{"formula": "Zn₈Pt₆Mg", "sg": "R3̄, no. 148", "xc": "r2SCAN", "real dielectric function ε1(633 nm)": -9.5, "imaginary dielectric function ε2(633 nm)": 11}
{"formula": "SnK₈P₄", "sg": "Fd3̄m, no. 227", "xc": "r²SCAN+rVV10", "calculated energy band gap [eV]": 0.46}
{"formula": "Rh₄La₈Ca", "sg": "C2/m, no. 12", "xc": "r2SCAN", "Ca-3d N(EF) per eV per Ca atom": 0.61, "La-5d N(EF) per eV per La atom": 0.84, "La-4f N(EF) per eV per La atom": 0.078, "Rh-4d N(EF) per eV per Rh atom": 0.12}
{"formula": "Pu5Ga3", "sg": "I4/mcm", "xc": "r2SCAN", "average partial charge on plutonium by Bader partitioning [e]": 0.71, "average partial charge on gallium by Bader partitioning [e]": -1.19}
{"formula": "SnScY₂C", "sg": "P4/mmm, no. 123", "case": "119Sn Mössbauer spectrum", "xc": "r2SCAN", "tin isomer shift referenced to SnO₂ or CaSnO₃ [mm/s]": 1.65, "quadrupole splitting (QS) at the Sn site [mm/s]": 0.52, "Vzz(Sn) [×10²¹ V/m²]": -6.22, "quadrupole asymmetry parameter for tin": 0.00}
{"formula": "Zn₁₁AuSc", "sg": "C2/m, no. 12", "xc": "r2SCAN", "average partial charge on scandium by Bader partitioning [e]": 1.54, "average partial charge on gold by Bader partitioning [e]": -1.09, "average partial charge on zinc by Bader partitioning [e]": -0.04}
{"formula": "borcarite Ca₄Mg[B₄O₆(OH)₆](CO₃)₂", "xc": "r²SCAN+rVV10", "modulus of the magnesium nuclear quadrupole coupling e²Qq/h [MHz]": 10.4, "maximum magnesium nuclear quadrupole resonance (NQR) frequency [MHz]": 2.82, "Vzz(C) [×10²¹ V/m²]": 3.24, "quadrupole asymmetry parameter for carbon": 0.10}
{"formula": "Zn₃Sr₂Si", "sg": "Fmmm, no. 69", "xc": "r2SCAN", "zinc 3d occupation number per atom": 10, "centre of gravity of the occupied Zn 3d states with respect to the Fermi energy [eV]": -7.38, "silicon 3p occupation number per atom": 4.2, "centre of gravity of the occupied Si 3p states with respect to the Fermi energy [eV]": -2.00}
{"formula": "AgSbTe", "sg": "C2/m, no. 12", "xc": "r²SCAN+rVV10", "mean imaginary part of the interband dielectric function from 800 to 2500 nm": 14}
{"formula": "DyLaRb₂Se₄", "sg": "P2/m, no. 10", "xc": "r²SCAN+rVV10", "me*[010] [m0]": 0.55, "electron effective mass at 2° from the a axis [m0]": 0.56, "me* (2° from c*) [m0]": 0.77}
{"formula": "Ra(OH)Br·2H2O", "sg": "P4/nmm", "xc": "r²SCAN+rVV10 shifted to the HSE06 gap", "ordinary refractive index at 589 nm": 1.72, "n (E ∥ c, λ = 589 nm)": 1.69}
{"formula": "InPtRhZr", "sg": "I4̄m2, no. 119", "xc": "r2SCAN", "(ρλ)_max (worst transport axis) [×10⁻¹⁶ Ω m²]": 68.7}